Computed values

r2SCAN meta-GGA run on ZrO₂:Gd,Sc (P21/c monoclinic), Gd on 3.12% and Sc on 3.12% of cation sites, compensating vacancies on 1.56% of O sites, σ = 0, single SQS configuration, Zr₃₀GdScO₆₃ (remark: not checked against measurements) finished: smallest of the three pseudocubic lattice parameters = 5.169 Å, intermediate pseudocubic lattice constant = 5.236 Å, longest pseudocubic lattice parameter = 5.329 Å
DFT (PBEsol) run on Sn:ZrO₂ in the non-polar Pbcn phase, 25% Sn on cation sites, σ = 0, single SQS configuration, Zr₂₄Sn₈O₆₄ (remark: not checked against measurements) finished: smallest of the three pseudocubic lattice parameters = 4.952 Å, intermediate pseudocubic lattice constant = 5.195 Å, longest pseudocubic lattice parameter = 5.674 Å
DFT-LDA run on P21/c Hf₀.₅Zr₀.₅O₂, epitaxial constraint: polar phase (111), biaxial strain +1%, orientation of lowest energy for this phase, 1 SQS, Hf₁₆Zr₁₆O₆₄ (remark: not checked against measurements) finished: smallest of the three pseudocubic lattice parameters = 4.883 Å, intermediate pseudocubic lattice constant = 5.027 Å, longest pseudocubic lattice parameter = 5.259 Å
DFT-LDA run on tetragonal (P42/nmc) Hf0.5Zr0.5O2 with Ni on 6.25% of the cation sites and compensating vacancies on 3.12% of the O sites, stress-free, one quasi-random Hf15Zr15Ni2O62 cell (remark: not checked against measurements) finished: smallest of the three pseudocubic lattice parameters = 5.008 Å, intermediate pseudocubic lattice constant = 5.018 Å, longest pseudocubic lattice parameter = 5.083 Å
HSE06 hybrid DFT run on t-HfO₂:In (P42/nmc) with 18.8% In on the cation sublattice and 4.69% charge-compensating V_O on the O sublattice, σ = 0, single SQS configuration, Hf₂₆In₆O₆₁ (remark: not checked against measurements; the tetragonal cell is distorted, and is tetragonal only on average) finished: smallest of the three pseudocubic lattice parameters = 5.094 Å, intermediate pseudocubic lattice constant = 5.111 Å, longest pseudocubic lattice parameter = 5.120 Å
DFT (PBEsol) run on HfO₂ + 6.25 at.% Ce (cation basis), orthorhombic Pbca, antipolar, epitaxial constraint: polar phase (111), biaxial strain +1%, orientation of lowest energy for this phase, 1 SQS, Hf₃₀Ce₂O₆₄ (remark: not checked against measurements) finished: smallest of the three pseudocubic lattice parameters = 5.055 Å, intermediate pseudocubic lattice constant = 5.088 Å, longest pseudocubic lattice parameter = 5.257 Å
DFT-LDA run on tetragonal P42/nmc HfO₂ with Si substituting 6.25% of the cations, epitaxial constraint: polar phase (001), biaxial strain 0%, orientation of lowest energy for this phase, 1 SQS, Hf₃₀Si₂O₆₄ (remark: not checked against measurements; the tetragonal cell is distorted, and is tetragonal only on average) finished: smallest of the three pseudocubic lattice parameters = 4.948 Å, intermediate pseudocubic lattice constant = 4.993 Å, longest pseudocubic lattice parameter = 5.207 Å
DFT (PBEsol) run on tetragonal (P42/nmc) Hf0.5Zr0.5O2 with Ba on 3.12% of the cation sites and compensating vacancies on 1.56% of the O sites, clamped to the polar phase's (001) plane at +3% biaxial strain, in its own lowest orientation, one quasi-random Zr16Hf15BaO63 cell (remark: not checked against measurements; the tetragonal cell is distorted, and is tetragonal only on average) finished: smallest of the three pseudocubic lattice parameters = 5.058 Å, intermediate pseudocubic lattice constant = 5.188 Å, longest pseudocubic lattice parameter = 5.420 Å
DFT (PBEsol) run on antipolar orthorhombic (Pbca) ZrO₂ co-doped with 12.5 cat.% La and 12.5 cat.% Ta, σ = 0, single SQS configuration, Zr₂₄La₄Ta₄O₆₄ (remark: not checked against measurements) finished: smallest of the three pseudocubic lattice parameters = 5.087 Å, intermediate pseudocubic lattice constant = 5.133 Å, longest pseudocubic lattice parameter = 5.279 Å
r²SCAN+rVV10 run on tetragonal P42/nmc Hf₀.₅Zr₀.₅O₂ with Ti substituting 9.38% of the cations, σ = 0, single SQS configuration, Zr₁₅Hf₁₄Ti₃O₆₄ (remark: not checked against measurements) finished: smallest of the three pseudocubic lattice parameters = 5.043 Å, intermediate pseudocubic lattice constant = 5.065 Å, longest pseudocubic lattice parameter = 5.219 Å
r2SCAN meta-GGA run on P21/c monoclinic phase of ZrO₂ with Ce dopants occupying 9.38% of cation sites, σ = 0, single SQS configuration, Zr₂₉Ce₃O₆₄ finished: smallest of the three pseudocubic lattice parameters = 5.203 Å, intermediate pseudocubic lattice constant = 5.239 Å, longest pseudocubic lattice parameter = 5.386 Å
HSE06 hybrid DFT run on t-Hf₀.₇₅Zr₀.₂₅O₂:Sr (P42/nmc) with 6.25% Sr on the cation sublattice and 3.12% charge-compensating V_O on the O sublattice, σ = 0, single SQS configuration, Hf₂₃Zr₇Sr₂O₆₂ (remark: not checked against measurements; the tetragonal cell is distorted, and is tetragonal only on average) finished: smallest of the three pseudocubic lattice parameters = 5.116 Å, intermediate pseudocubic lattice constant = 5.122 Å, longest pseudocubic lattice parameter = 5.168 Å
r²SCAN+rVV10 run on P21/c ZrO₂, film constrained in plane to the (011) net of the polar phase, biaxially strained by -1%, in its own energetically favored orientation (remark: not checked against measurements) finished: smallest of the three pseudocubic lattice parameters = 5.134 Å, intermediate pseudocubic lattice constant = 5.218 Å, longest pseudocubic lattice parameter = 5.409 Å
HSE06 hybrid DFT run on t-Hf₀.₅Zr₀.₅O₂:In (P42/nmc) with 18.8% In on the cation sublattice and 4.69% charge-compensating V_O on the O sublattice, σ = 0, single SQS configuration, Hf₁₃Zr₁₃In₆O₆₁ (remark: not checked against measurements; the tetragonal cell is distorted, and is tetragonal only on average; nearer to cubic than to tetragonal) finished: smallest of the three pseudocubic lattice parameters = 5.106 Å, intermediate pseudocubic lattice constant = 5.108 Å, longest pseudocubic lattice parameter = 5.130 Å
DFT (PBEsol) run on monoclinic (P21/c) HfO2 with Er on 6.25% of the cation sites and compensating vacancies on 1.56% of the O sites, clamped to the polar phase's (111) plane at 0% biaxial strain, in its own lowest orientation, one quasi-random Hf30Er2O63 cell (remark: not checked against measurements; the monoclinic phase is strongly distorted) finished: smallest of the three pseudocubic lattice parameters = 5.073 Å, intermediate pseudocubic lattice constant = 5.175 Å, longest pseudocubic lattice parameter = 5.380 Å
r²SCAN+rVV10 run on tetragonal P42/nmc HfO₂ with Ti substituting 6.25% of the cations, epitaxial constraint: polar phase (111), biaxial strain +1%, orientation of lowest energy for this phase, 1 SQS, Hf₃₀Ti₂O₆₄ (remark: not checked against measurements; the tetragonal cell is distorted, and is tetragonal only on average) finished: smallest of the three pseudocubic lattice parameters = 5.017 Å, intermediate pseudocubic lattice constant = 5.066 Å, longest pseudocubic lattice parameter = 5.194 Å
DFT-LDA run on antipolar o-ZrO₂ (Pbca) with 3.12% Sr cation substitution compensated by 1.56% vacancies on the O sublattice, σ = 0, single SQS configuration, Zr₃₁SrO₆₃ (remark: not checked against measurements) finished: smallest of the three pseudocubic lattice parameters = 4.992 Å, intermediate pseudocubic lattice constant = 5.057 Å, longest pseudocubic lattice parameter = 5.221 Å
DFT-LDA run on antipolar orthorhombic (Pbca) ZrO₂ co-doped with 3.12 cat.% Ga and 3.12 cat.% Nb, σ = 0, single SQS configuration, Zr₃₀GaNbO₆₄ (remark: not checked against measurements) finished: smallest of the three pseudocubic lattice parameters = 4.976 Å, intermediate pseudocubic lattice constant = 5.021 Å, longest pseudocubic lattice parameter = 5.195 Å
r2SCAN meta-GGA run on tetragonal (P42/nmc) HfO2 with Al on 6.25% of the cation sites, compensating vacancies on 1.56% of the O sites and uncompensated vacancies on 1.56% of the O sites, stress-free, one quasi-random Hf30Al2O62 cell (remark: not checked against measurements; the tetragonal cell is distorted, and is tetragonal only on average) finished: smallest of the three pseudocubic lattice parameters = 5.054 Å, intermediate pseudocubic lattice constant = 5.055 Å, longest pseudocubic lattice parameter = 5.174 Å
DFT-LDA run on antipolar orthorhombic (Pbca) ZrO2 with Gd on 6.25% of the cation sites and compensating vacancies on 1.56% of the O sites, clamped to the polar phase's (111) plane at +3% biaxial strain, in its own lowest orientation, one quasi-random Zr30Gd2O63 cell (remark: not checked against measurements) finished: smallest of the three pseudocubic lattice parameters = 5.100 Å, intermediate pseudocubic lattice constant = 5.107 Å, longest pseudocubic lattice parameter = 5.266 Å
DFT (PBEsol) run on non-polar orthorhombic (Pbcn) Hf0.75Zr0.25O2 with uncompensated vacancies on 3.12% of the O sites, σ = 0, single SQS configuration, Hf₂₄Zr₈O₆₂ (remark: not checked against measurements) finished: smallest of the three pseudocubic lattice parameters = 4.956 Å, intermediate pseudocubic lattice constant = 5.165 Å, longest pseudocubic lattice parameter = 5.637 Å
HSE06 hybrid DFT run on lanthanum and tantalum co-doped HfO₂, monoclinic P21/c polymorph, 3.12% and 3.12% of cation sites respectively, σ = 0, single SQS configuration, Hf₃₀LaTaO₆₄ (remark: not checked against measurements) finished: smallest of the three pseudocubic lattice parameters = 5.145 Å, intermediate pseudocubic lattice constant = 5.187 Å, longest pseudocubic lattice parameter = 5.317 Å
DFT (PBEsol) run on Hf₀.₅Zr₀.₅O₂:La,Al (P21/c monoclinic), La on 3.12% and Al on 3.12% of cation sites, compensating vacancies on 1.56% of O sites, σ = 0, single SQS configuration, Hf₁₅Zr₁₅LaAlO₆₃ (remark: not checked against measurements) finished: smallest of the three pseudocubic lattice parameters = 5.117 Å, intermediate pseudocubic lattice constant = 5.180 Å, longest pseudocubic lattice parameter = 5.298 Å
DFT-LDA run on t-Hf₀.₅Zr₀.₅O₂:Mg (P42/nmc) with 3.12% Mg on the cation sublattice and 1.56% charge-compensating V_O on the O sublattice, epitaxial constraint: polar phase (111), biaxial strain -2%, orientation of lowest energy for this phase, 1 SQS, Zr₁₆Hf₁₅MgO₆₃ (remark: not checked against measurements; the tetragonal cell is distorted, and is tetragonal only on average) finished: smallest of the three pseudocubic lattice parameters = 5.018 Å, intermediate pseudocubic lattice constant = 5.023 Å, longest pseudocubic lattice parameter = 5.128 Å